Computed values

monolayer MgCl2 on monolayer SnS2 in antiparallel AbC BaC stacking, stacking notation starts at the bottom, capitals mark anions, common in-plane lattice imposed on the layers / DFT-LDA (remark: not checked against measurements) / valence-band maximum (VBM) vs. vacuum above the slab: -6.707 eV / CBM vs. vacuum (top surface): -5.267 eV
zinc-blende gallium arsenide [F-43m], N_As–O_As complex, charge +1, Cs symmetry, local vibrational mode: the highest of 6, mainly a stretch of Ga-N / HSE06 at r²SCAN's lattice / harmonic frequency calculated in the 64-atom host supercell with one k-point: 527 cm⁻¹
the reaction SiH2I2* → SiH2I* + I* on Si-terminated C54-TiSi2(111) precovered with 3.9 (Cp) per nm², 1.82 nm² cell / harmonic transition-state theory on RPBE//rev-vdW-DF2 (remark: the layer has a lower arrangement that the search missed; the barrier may be far too high, as the top wasn't joined to the reactant; any barrier to entering the layer is left out; no saddle, as the path falls straight to the products) / log10 of the unblocked reaction probability per gas-surface encounter at 300 °C (no blocking by the layer): -24.9
interstitial F in amorphous Ga-Zn oxide (Ga:Zn = 1:5), mean over sites / DD-PBE0 + transition-state theory with r²SCAN prefactors (remark: a learned potential made the glass; not checked against measurements; a lower hop is often missed; one hop doesn't show how mobile it is) / log10(rate/s⁻¹) of the lowest-barrier F hop to a new site, q = -1, T = 100 °C: 1.6 / log10(rate/s⁻¹) of the lowest-barrier F hop to a new site, q = -1, T = 250 °C: 4.7 / log10(rate/s⁻¹) of the lowest-barrier F hop to a new site, q = -1, T = 400 °C: 6.5